Formula & Space group & Theory & Result \\
\hline
Y2Ru3Al & P6_3/mmc & r2SCAN & small-sphere absorption in water over the 400–700 nm range 13 μm²/μm³; small-sphere absorption in water over the 700–1350 nm range 4.0 μm²/μm³ \\
NbNiP2 & P63/mmc & r2SCAN & λ_dip (reflectance) 440 nm; reflectance at the dip minimum 37 % \\
La5Ir2Ag & I4/mcm & r2SCAN & EFG tensor eigenvalue Vzz for Ag -5.82 ×10²¹ V/m²; Ag quadrupolar asymmetry parameter ηQ 0.00 \\
C18H32N8O2 & P-1 & r2SCAN+rVV10 & volume 8 Å^3/atom \\
Ac2ScVO6 & P2_1/c & HSE06 & calculated band gap Eg 2.8 eV \\
BiMgF5 & P2_1/c & r2SCAN & hole effective mass along c 3.0 mₑ; hole effective mass perpendicular to the bc plane 17 mₑ; hole effective mass along b 17 mₑ \\
Na3Sr2PaO6 & C2/m & r2SCAN shifted to the HSE06 gap & optical absorption edge at 1 μm⁻¹ (direct transitions only) 5.44 eV; calculated absorption threshold measured from the band-gap energy 0.09 eV; optical absorption edge at 10 μm⁻¹ (direct transitions only) 6.36 eV; direct absorption coefficient at 589 nm 0.00 per μm; ideal PCE at 0.5 μm absorber thickness (direct transitions only) 0.0 % \\
Zr3PtAu2Al3 & P-62m & r2SCAN & 11 component of the elastic stiffness tensor in Voigt notation 233 GPa; 12 component of the elastic stiffness tensor in Voigt notation 99.7 GPa; 13 component of the elastic stiffness tensor in Voigt notation 118 GPa; 33 component of the elastic stiffness tensor in Voigt notation 233 GPa; 44 component of the elastic stiffness tensor in Voigt notation 102 GPa \\
FeNi14Ir & Amm2 & r2SCAN & average volume of iron atoms by Bader partitioning 9.7 Å3; average volume of nickel atoms by Bader partitioning 10.7 Å3; average volume of iridium atoms by Bader partitioning 15.9 Å3 \\
double perovskite Ba2LuOsO6 & - & r2SCAN & electron occupation of the 5d subshell per osmium atom 5.2; normalized first moment of the occupied Os 5d projected density of states about the VBM -4.52 eV; electron occupation of the 2p subshell per oxygen atom 5.0; normalized first moment of the occupied O 2p projected density of states about the VBM -3.55 eV \\
Cr2GaC (chromium gallium carbide) & R-3m & r2SCAN & minimum chromium–carbon bond distance d_min 2.00 angstrom; minimum chromium–gallium bond distance d_min 2.70 angstrom \\
IrCu5Ga2 & Pbam & r2SCAN & reflectance (λ = 450 nm) 53 %; reflectance (λ = 550 nm) 60 %; reflectance (λ = 633 nm) 63 %; reflectance (λ = 650 nm) 64 % \\
Y6ScSe8 & Fm-3m & r2SCAN+rVV10 & electron occupation of the 4d subshell per yttrium atom 2.1; electron occupation of the 3d subshell per scandium atom 1.7; occupied Sc 3d band center relative to the Fermi level -3.41 eV; electron occupation of the 4p subshell per selenium atom 4.6; occupied Se 4p band center relative to the Fermi level -4.85 eV \\
Sr2RhGa2 & C2/m & r2SCAN & perceptual lightness L* 79; a* value 0.00; b* 4; metric chroma C*ab 4 \\
MgCo2Ga & P4/mmm & r2SCAN & volume 13 Å^3/atom \\
Sr5Hf3F22 & P21212 & r2SCAN & E_form -4.2 eV atom⁻¹ \\
Ti3Te & Pm-3m & r2SCAN & modulus of rigidity 34.0 GPa; Young's modulus E 92.4 GPa; Poisson's ratio (μ) 0.36; volumetric mass density 6.36 g/cm³; bulk modulus of elasticity 111 GPa; Ranganathan–Ostoja-Starzewski anisotropy index 16 \\
Sc2Hf2Zr & R-3m & r2SCAN & net magnetization 0.0 μB per atom \\
Ti3Ag & Pm-3n & r2SCAN & imaginary part of the dielectric constant due to interband transitions at 3 eV 11; imaginary part of the dielectric constant due to interband transitions at 5 eV 5.7 \\
Cs3Rb2ReO6 & C2/m & r2SCAN & minimum rhenium–oxygen bond distance d_min 1.90 angstrom; minimum rubidium–oxygen bond distance d_min 2.84 angstrom; minimum cesium–oxygen bond distance d_min 2.85 angstrom \\
Ca2NF (calcium nitride fluoride) & R-3m & r2SCAN & modulus of rigidity 48.5 GPa; Young's modulus E 120 GPa; Poisson's ratio (μ) 0.23; volumetric mass density 3.07 g/cm³; bulk modulus of elasticity 73.5 GPa; Ranganathan–Ostoja-Starzewski anisotropy index 0.45 \\
VFe6Sn & P4/mmm & r2SCAN & saturation magnetization 1.47 T; spin polarization at the Fermi level -44 % \\
Ba2ScAs2 & Ibam & r2SCAN+rVV10 & minimum scandium–arsenic bond distance d_min 2.68 angstrom; minimum barium–arsenic bond distance d_min 3.29 angstrom \\
La2CuAg3 & Fmmm & r2SCAN & ρλ figure of merit along the worst transport axis 20.7 ×10⁻¹⁶ Ω m² \\